First-principles data

We ran r2SCAN+U on triclinic LiCrMo2O8 (space group P-1) and found that its theoretical density is 4.03 g/cm³ and its ΔE vs. competing phases is 0 meV/atom.
When Nb36CuGa17C18 (space group P-6m2) is calculated with r²SCAN, the theoretical density is 7.68 g/cm³, the ΔE vs. competing phases is 9 meV/atom, the cohesive energy E_c is 6.43 eV per atom and the N(E_F) is 0.45 per eV per atom.
When CaAg2Bi2 (space group Cmcm) is calculated with r2SCAN+rVV10, the theoretical density is 8.98 g/cm³, the ΔE vs. competing phases is 51 meV/atom, the cohesive energy E_c is 3.07 eV per atom and the N(E_F) is 0.45 per eV per atom.
We ran r2SCANh on Ti15WS32 (space group R-3m) and found that its theoretical density is 3.39 g/cm³.
When triclinic AuGe15Te8Se8 (space group P1) is calculated with r²SCAN, the theoretical density is 5.81 g/cm³, the ΔE vs. competing phases is 78 meV/atom, the cohesive energy E_c is 3.20 eV per atom and the N(E_F) is 0.20 per eV per atom.
When tetragonal Al2GeSe (space group I-42d) is calculated with r2SCAN+rVV10, the theoretical density is 3.63 g/cm³, the ΔE vs. competing phases is 19 meV/atom and the cohesive energy E_c is 3.98 eV per atom.
In experiments on MgS (Fm-3m), the density is 2.68 g/cm³ (cubic, theoretical density) and the cohesive energy is 739 kJ/mol (heats of formation). When rock-salt MgS is calculated with r2SCAN+rVV10, the theoretical density is 2.68 g/cm³, the ΔE vs. competing phases is -846 meV/atom and the cohesive energy E_c is 4.15 eV per atom.
When cuspidine-type Gd4Ga2O9 is calculated with r²SCAN, the theoretical density is 6.98 g/cm³, the ΔE vs. competing phases is 27 meV/atom and the cohesive energy E_c is 6.35 eV per atom.